Simulation summary

| crystal | space group | system | functional | remark | result |
|---|---|---|---|---|---|
| TiSi2 | Cmcm, No. 63 | Ta substitutional on Si, lowest-energy inequivalent site | DFT-r2SCAN | - | net Bader charge of tantalum 0.42 e; magnetic moment on the Ta atom 0 μB; relaxation volume 9.8 Å3; nearest Ta–Si separation 2.62 angstrom; nearest Ta–Ti separation 2.67 angstrom |
| the reaction Ir(CH3C(O)CHC(CH2)O)(acac)* → Ir(acac)* + CH3C(O)CHC(CH2)O* on Al/Ir-terminated IrAl(110) | - | acac: acetylacetonate | optB88-vdW//rev-vdW-DF2 | the same calculation in rev-vdW-DF2 missed its lab check | activation energy from the adsorbed reactant 0.63 eV |
| reaction ScCp2Cl* → Sc(cyclo[CCHCHCHCH])CpCl* + H* on Sc/Si-terminated ScSi(010) (axes c < a < b) | - | - | RPBE//rev-vdW-DF2 | this method puts whole depositions too far uphill | ΔrE for separately adsorbed species -0.43 eV |
| bixbyite In2O3 | Ia-3, No. 206 | Mg substitutional on In next to a N substitutional on O, charge +2, spin 1, on the In site with 6 O at a mean 2.19 Å, about C1 symmetry, nucleus: Mg with 5 O at 1.99 to 2.16 Å and 1 N at 2.33 Å, part of the defect, 2.33 Å from the atom with the most spin | DFT-HSE06 | - | e²qQ/h for ²⁵Mg 18.5 MHz; electric field gradient asymmetry parameter 0.38; spin density integrated over the atom's Voronoi cell 0.008 electrons; s-projected spin magnetization within the atom's PAW sphere -0.002 electrons; integrated p spin density inside the atomic PAW sphere -0.001 electrons; Nd↑ − Nd↓ in the atom's PAW sphere 0.002 electrons |
| diamond (C) | - | Te on a lattice site, defect charge +1, spin moment 1 μB, 1×10²⁰ defects per cm³, phonon-electron scattering not included | r2SCAN + T-matrix and Boltzmann transport | this method missed its lab check on dopants that give free carriers; leaves out scattering by the defect's spin or reorientation | lattice thermal conductivity at 300 K with defect scattering from the mass difference only 520 W m⁻¹ K⁻¹; LTC at 300 K with the defect modelled solely by changes in interatomic force constants 493 W m⁻¹ K⁻¹ |
| amorphous 5:1:6 indium-gallium-zinc oxide | - | O atom (bonded to 1 In and 3 Zn; 3.60 Å from the defect) at an O vacancy holding two H (charge 0; as one H on metal and a hydroxyl; the missing O was bonded to 2 In and 1 Ga; nearest metals Ga at 1.9 Å, In at 2.3 Å, In at 2.5 Å, Zn at 3.2 Å and Zn at 3.8 Å) | DFT-r2SCAN | not checked against measurements; a learned potential made the glass; it may ionize in a larger cell; with the core hole its sign may differ | ΔEB(O 1s, initial state) with respect to the pristine-film O average 0.34 eV; O 1s binding energy shift without final-state effects, relative to the same atom in the absence of the defect 0.14 eV |
| epitaxial Al0.25Ga0.75N constrained to the in-plane lattice of its GaN(0001) substrate | - | Ga atom (bonded to 3 N at 1.93 to 1.94 Å; 2.0 Å from the defect's centre; 1.0 Å into the GaN from the interface at the Ga face (0001) of GaN) at an N vacancy (charge +1; 1.6 Å into the GaN from the interface at the Ga face (0001) of GaN) in a stack | HSE06 ΔSCF | atoms' shifts narrowly missed their lab check; one small model of the interface; the alloy is an ordered stand-in | Ga 2p BE shift (reference: mean line position inside defect-free GaN) 0.67 eV |
| gas-phase reaction Ta(CH3)3Cl2 + CH3CH2OH → Ta(CH3CH2O)(CH3)2Cl2 + CH4 | - | - | r2SCAN-D4//ωB97X-D3(BJ) | the same calculation in ωB97M-V missed its lab check on activation energies | enthalpy of activation at 298 K (singlet pathway, from separated reactants) 17.8 kJ/mol |
| bimolecular gas-phase exchange TiHF3 + SiH4 → TiH2F2 + SiH3F | - | - | ωB97M-V//ωB97X-D3(BJ) | not checked against measurements | ΔH of reaction at 298 K 88.8 kJ/mol; ΔrG(100 °C, 1 bar) 82.4 kJ/mol; ΔrG(200 °C, 1 bar) 80.7 kJ/mol; ΔrG(300 °C, 1 bar) 78.9 kJ/mol; ΔrG(400 °C, 1 bar) 77.2 kJ/mol |
| wurtzite CdSe | - | Rh substitutional on Cd | DFT-HSE06 | - | distance between Rh and its nearest neighbor Se in the 0 charge state 2.52 angstrom; displacement of Rh from the lattice site in charge state 0 0.02 angstrom |
| fluorinated α-phase Al2O3(0001) with 15.3 F per square nanometre | - | ligand transfer F* + SiCl(CH3)3 → Cl* + SiF(CH3)3, which hands Cl to a top Al atom (originally bonded to 3 O and 3 F), lateral cell area of 1.37 nm² | rev-vdW-DF2//r2SCAN+rVV10 | not checked against measurements; a surface atom is also pulled from its site; the product has a lower form | net reaction energy including product desorption, relative to the separated reactants 2.14 eV; desorption energy of the product molecule 0.86 eV |
| reaction CO* → C* + O* on Si-terminated Mo3Si(110) precovered with 3.0 CO per nm² | - | simulation cell of 1.35 nm² in the surface plane | harmonic transition-state theory on r2SCAN+rVV10//rev-vdW-DF2 | the same calculation in rev-vdW-DF2 missed its lab check on clean surfaces' barriers | log10 of the forward rate constant in s⁻¹ at 200 °C -7.9; log10 of the forward rate constant in s⁻¹ at 300 °C -4.5; log10 of the forward rate constant in s⁻¹ at 400 °C -2.0; log10(k_rev/s⁻¹) at 300 °C, per site at unit coverages 0.7 |
| gaseous H2 | - | name: hydrogen | binary-encounter-Bethe (BEB) theory on G0W0 levels//ωB97X-D3(BJ) | not checked against measurements | Maxwellian electron-impact ionization rate coefficient at Te = 2 eV 3e-18 m³/s; Maxwellian electron-impact ionization rate coefficient at Te = 3 eV 5.9e-17 m³/s; Maxwellian electron-impact ionization rate coefficient at Te = 5 eV 7e-16 m³/s; Maxwellian electron-impact ionization rate coefficient at Te = 10 eV 5.3e-15 m³/s |
| zinc-blende GaAs | F-43m, No. 216 | Zn substitutional on Ga next to a vacant As site, μ_tot(q = 0) = 0 μB, μ_tot(q = -1) = 1 μB, q = 0 in a metastable atomic configuration | DFT-HSE06 | one charge is never the lowest (negative U); one vibration describes it poorly; such barriers missed their lab check, and real ones can be far lower | classical barrier to electron trapping by the defect in charge state 0, from configuration-coordinate curves 0.03 eV; Marcus barrier for electron capture in charge state 0 0.02 eV |
| reaction Al(C2H5)(EtCp)* → Al(EtCp)* + C2H5* on Al-terminated Ni2Al3(10-11) | - | - | rev-vdW-DF2 | the barrier may be too low, as DFT didn't follow the whole path; the barrier may be far too high, as the path may not begin at the reactant's lowest pose | Al-C separation at the saddle point for the dissociating bond 2.64 angstrom; ν_imag of the transition state (magnitude, slab frozen) 22 cm⁻¹; net QTAIM charge on the adsorbate in the transition state -0.86 e; ΔZPE‡ (forward) 0.00 eV |
| NbC | Fm-3m, No. 225 | decohesion between adjacent (111) planes, cleaved between atomic layers 1.29 Å apart, one surface C-terminated and the other Nb-terminated | r2SCAN+rVV10 on r2SCAN geometries | not checked against measurements; r2SCAN probably overstates the clean faces' magnetism; may depend on the slab's thickness | relaxed W_sep (1×1 cell, total for the two surfaces) 9.08 J/m^2 |
| reaction MoH2Cp2* → MoHCp2* + H* on Mo/Si-terminated tetragonal MoSi2(110) | - | - | RPBE//rev-vdW-DF2 | this method puts whole depositions too far uphill | ΔrE for separately adsorbed species 0.31 eV |
| (Ca, Hf) co-substituted perovskite SrTiO3 (1 Ca on Sr sites and 1 Hf on Ti sites per 8 formula units) | - | SG P1, 1 SQS cell, unstressed, pc axes a ≤ b ≤ c | PBEsol on r2SCAN+rVV10 geometries | not checked against measurements | avg. Sr Born effective charge (BEC, aa component) 2.53 e; site-averaged b-axis Born effective charge of strontium 2.54 e; mean Born effective charge Z*cc of Sr 2.55 e; avg. Ca Born effective charge (BEC, aa component) 2.55 e; site-averaged b-axis Born effective charge of calcium 2.66 e; mean Born effective charge Z*cc of Ca 2.38 e |
| polar orthorhombic (Pca21) ZrO2 with Na on 6.25% of the cation sites and compensating vacancies on 4.69% of the O sites | - | cell and ions relaxed to zero stress, single Zr30Na2O61 SQS cell, single-domain state, 1 along the long axis, 3 along P measured from the fluorite phase | DFT-HSE06 | not checked against measurements | piezo coefficient d33 0.0 pm/V; piezo coefficient d31 -1.7 pm/V; piezo coefficient d32 -3.4 pm/V; piezo coefficient d15 -0.4 pm/V; piezo coefficient d24 7.4 pm/V; piezoelectric strain coefficient d33,f of a laterally clamped film, along c -1.53 pm/V |
| GaAl3P4 | P-43m | Hf on Al's site, an ordered alloy | DFT-r2SCAN | - | distance between Hf and its nearest neighbor P in the 0 charge state 2.49 angstrom; displacement of Hf from the lattice site in charge state 0 0.01 angstrom |
| reaction MoCp(CO)2(NO)* → MoCp(CO)(NO)* + CO* on Mo(321) precovered with 10.8 NH per nm² | - | simulation cell of 1.67 nm² in the surface plane | harmonic transition-state theory on r2SCAN+rVV10//rev-vdW-DF2 | the same calculation in rev-vdW-DF2 missed its lab check on clean surfaces' barriers; the saddle has no imaginary mode on a rigid slab; an earlier saddle may be higher; may be too fast, as any rise to the separated fragments isn't counted | log10(reaction probability per collision from the gas) at 300 °C, site blocking by the layer ignored 0.0 |
| diamond cubic Si | Fd-3m, No. 227 | Au on a lattice site next to a Li interstitial defect, total magnetic moment 1 μB for q = -1 and 0 μB for q = -2 | DD-r2SCAN | - | ε(−/2−) − Ev 1.12 eV; Ec − ε(−/2−) 0.03 eV |
| Al(CH3)2Cl_ad → Al(CH3)Cl_ad + CH3_ad on I-precovered Al3Ta(110) (Al-term., 5.7 I_ad/nm²) | - | simulation cell of 1.4 nm² in the surface plane | RPBE//rev-vdW-DF2 | the surface itself rearranges; the saddle is mainly another motion than the bond's breaking; the clean surface's value is doubtful; it binds differently on the clean surface | ΔETS relative to the clean surface (gas-phase reference for both) 1.04 eV |
| rock-salt MgO | - | Ga substitutional on Mg next to a Ga substitutional on Mg, defect charge of 0 | DFT-r2SCAN | such values missed their lab check | mean initial-state O 1s binding energy shift of 2 atoms at 1.6 Å from the defect centre, relative to the pristine crystal 0.11 eV; mean initial-state O 1s binding energy shift of 2 atoms at 2.6 Å from the defect centre, relative to the pristine crystal 0.64 eV; mean initial-state O 1s binding energy shift of 2 atoms at 2.7 Å from the defect centre, relative to the pristine crystal -0.40 eV; mean initial-state O 1s binding energy shift of 2 atoms at 3.4 Å from the defect centre, relative to the pristine crystal 0.47 eV; mean initial-state O 1s binding energy shift of 2 atoms at 3.5 Å from the defect centre, relative to the pristine crystal -0.26 eV |